{"compound": "Al2O3 (amorphous, OH-terminated, rearranged) with Cl substituted for OH at an areal density of 1.8 nm⁻²", "system": "1.11 nm² cell", "method": "r2SCAN+rVV10", "remark": "a rebuilt layer, which a real surface needn't reach; one patch of a glass that a learned potential made", "initial-state mean Bader charge of the surface aluminum atoms that go on to bond 1 added Cl [e]": 2.58, "post-modification mean Bader charge of surface Al bound to 1 added Cl [e]": 2.57, "starting mean length of the surviving Al–O back bonds at surface Al to which 1 added Cl will be bonded [Å]": 1.795, "mean bond distance from surface Al carrying 1 added Cl to its back-bonded O neighbours, intact bonds, after modification [Å]": 1.850}
{"compound": "bare NiSi(010), in the setting Pnma, whose b is the shortest axis", "system": "surface Ni atom (bonded to 4 Si, and to 2 C of the adsorbate; 0.2 Å above the adsorbate-free surface's top heavy atom) beside intact adsorbed CoCp(CO)2, coverage 0.89 per nm²", "method": "r2SCAN+rVV10", "remark": "the thin slab distorts; the surface is metastable, as it has a lower form; partly dissociated, with a bond stretched by over 18%; a bond of the surface opens", "min. Ni-Si bond distance [Å]": 2.24, "Ni-Si bond length (max) [Å]": 2.38, "closest Ni–C contact distance to the adsorbate [Å]": 2.23, "longest Ni–C bond length to the adsorbate [Å]": 2.31}
{"compound": "amorphous InGaZnO_x (In/Ga/Zn molar ratio 2/1/1)", "system": "O atom (bonded to 1 In, 1 Ga and 1 Zn; to 2 In and 1 Zn without the defect; 2.56 Å from the defect) at an O vacancy holding one H (charge -1; as H on metal; the missing O was bonded to 3 In and 1 Zn; nearest metals Zn at 1.9 Å, In at 2.2 Å, In at 2.2 Å, In at 2.8 Å and Zn at 3.5 Å)", "method": "HSE06 on r2SCAN geometries", "remark": "such values missed their lab check; a learned potential made the glass; it may ionize in a larger cell; metals trap two of the electrons, and in HSE06 such forms are almost never as stable as charge +1; the sign means little, as η is near 1", "C_Q(¹⁷O) [MHz]": 2.26}
{"compound": "the gas-phase silylation Hf(CH3O)4 + SiH4 → Hf(CH3O)3(SiH3) + CH3OH", "method": "ωB97M-V//ωB97X-D3(BJ)", "remark": "not checked against measurements", "ΔH_rxn at 298 K [kJ/mol]": 159.8, "reaction free energy ΔG at 100 °C and 1 bar [kJ/mol]": 146.4, "reaction free energy ΔG at 200 °C and 1 bar [kJ/mol]": 141.8, "reaction free energy ΔG at 300 °C and 1 bar [kJ/mol]": 137.0, "reaction free energy ΔG at 400 °C and 1 bar [kJ/mol]": 132.0}
{"compound": "TiCl4 adsorbed on bare monoclinic ZrO2(001)", "system": "coverage 0.93 per nm², reacted: split into TiCl3 (on O and Zr) and Cl (on Zr), 1 Ti-Cl bond opened", "method": "ωB97M-V//r2SCAN+rVV10", "remark": "not checked against measurements; the surface is metastable, as it has a lower form; other products may be lower", "reaction energy for chemisorption from the gas, with reaction at the surface (negative = exothermic) [eV]": -4.34}
{"compound": "zinc-blende InP", "space_group": "F-43m", "system": "As on P's site, neutral, 1e20 defects/cm³", "method": "HSE06 (partly with r2SCAN force constants) + T-matrix and Boltzmann transport", "remark": "the same calculation in r2SCAN missed its lab check", "lattice thermal conductivity κL at 200 K [W/m·K]": 71.6, "lattice thermal conductivity κL at 400 K [W/m·K]": 35.6, "lattice thermal conductivity κL at 600 K [W/m·K]": 22.7}
{"compound": "bare TiN(100)", "system": "reaction [C4H10O3P]* + Ru(chd)(CO)3 → [C4H10O3P]Ru(chd)(CO)2* + CO (Ru(chd)(CO)3 = tricarbonyl(1,3-cyclohexadiene)ruthenium) at a full inhibitor layer of butylphosphonic acid (bound by BuPO3H2 → PC4H10O3* + ½ H2; 5.6 per nm²), 1.78 nm² cell, gas at 10 Pa", "method": "transition-state theory on r2SCAN+rVV10", "remark": "not checked against measurements; from a constrained structure, not a true saddle; its electronic state is in doubt; the final products' energy is unknown; with estimated vibrations", "common logarithm of the net per-site reaction rate in s⁻¹ at 150 °C, competition from other reactions ignored": -94.5, "common logarithm of the net per-site reaction rate in s⁻¹ at 250 °C, competition from other reactions ignored": -77.0, "common logarithm of the net per-site reaction rate in s⁻¹ at 350 °C, competition from other reactions ignored": -65.1}
{"compound": "cubic scandium trialuminide", "space_group": "Pm-3m", "system": "Mo on Al's site at the antiphase boundary on (111), with a shift of 1/2[1-10], relative to its site in the bulk", "method": "RPBE on rescaled r2SCAN geometries (VASP)", "remark": "not checked against measurements", "site energy at 1.1 Å from the fault center with 8 Al and 4 Sc neighbors [eV]": 0.001, "site energy at 1.1 Å from the fault center with 9 Al and 3 Sc neighbors [eV]": -0.851}
{"compound": "the reaction Ru(acac)2(CO)2* → Ru(CH3C(O)CHC(CH2)O)(acac)(CO)2* + H* on Ru(0001)", "system": "acac: acetylacetonate", "method": "r2SCAN+rVV10//rev-vdW-DF2", "remark": "this method puts whole depositions too far uphill", "reaction energy with each species adsorbed separately [eV]": -1.80}
{"compound": "amorphous SiO2 surface model (OH coverage = 4.1 nm⁻²)", "system": "loss peak (mostly the O-H stretch of OH bonded to Si; the higher in wavenumber of 2 such) in the infrared difference spectrum (after less before, reacting groups only, field normal to the surface, 20 cm-1 line width) of the step O-H* + SiPh(OMe)3 → O-SiPh(OMe)2* + MeOH, 1.5 nm² cell", "method": "r2SCAN+rVV10", "remark": "such values missed their lab check in r2SCAN+rVV10; one small patch, and a learned potential made the glass; the product may have lower forms", "harmonic normal-mode frequency [cm^-1]": 3861}
{"compound": "bare Cu(111)", "system": "reaction Si2Cl6 → Si(SiCl3)Cl2* + Cl* at a full inhibitor layer of butanethiol (bound by BuSH → C4H9S* + ½ H2; 6.1 per nm²), less one molecule per cell,, 1.48 nm² cell", "method": "rev-vdW-DF2//r2SCAN+rVV10", "remark": "not checked against measurements", "transition-state energy relative to the separated reactants [eV]": 1.08, "activation barrier from the adsorbed state [eV]": 1.62, "transition-state energy difference between the inhibited and uninhibited surfaces (inhibited − uninhibited, each at its best site) [eV]": 0.82}
{"compound": "the fourth intermediate in the aqueous cleavage of the Si-N bond of Si(NH2)2(OH)-NHSiH3 (a cluster model of silicon nitride) by two HF", "system": "3 further explicit waters, etchant at 1 mol/L, its parts already together, associative path; at this point: adduct", "method": "ωB97M-V/SMD//B3LYP-D4", "Wiberg bond index of the Si–N bond to the leaving group": 0.44, "intrinsic atomic orbital partial charge on the central silicon atom [e]": 1.85, "IAO charge on the leaving N [e]": -0.95}
{"compound": "gaseous CHF=CF", "system": "name: 1,2-difluorovinyl radical", "method": "CCSD(T)//ωB97X-D3(BJ)", "adiabatic electron affinity [eV]": 2.04}
{"compound": "Al/Ir-terminated IrAl(110) with one Al atom 4.4 Å below the surface replaced by Ag", "method": "r2SCAN+rVV10 on rescaled rev-vdW-DF2 geometries", "remark": "the same calculation in rev-vdW-DF2 missed its lab check on pure metals", "reaction energy ΔE for host + Ag(s) → Ag-substituted host + Al(s) [eV]": 3.70}
{"compound": "non-crystalline In-Ga oxide of metal composition In:Ga = 1:2", "system": "In atom (bonded to 6 O; to 5 O without the defect; 2.55 Å from the defect) at interstitial H (charge -1; as a hydroxyl; nearest metals Ga at 2.5 Å, In at 2.6 Å, Ga at 2.6 Å, In at 2.8 Å and Ga at 2.9 Å)", "method": "DFT (r2SCAN)", "remark": "such values missed their lab check, which had only other elements; a learned potential made the glass; metals trap two of the electrons, and in HSE06 such forms are almost never as stable as charge +1; includes a lasting rearrangement of the glass", "C_Q (e²qQ/h) of ¹¹⁵In [MHz]": 182, "quadrupolar asymmetry parameter ηQ": 0.57}
{"compound": "monoclinic hafnium tritelluride", "space_group": "P21/m", "system": "r2SCAN structure, axes b < a < c", "method": "DFT (PBEsol)", "remark": "without dispersion, so weakly bound layers or chains may lie too far apart", "Fermi velocity averaged over the Fermi surface [×10⁵ m/s]": 6.83}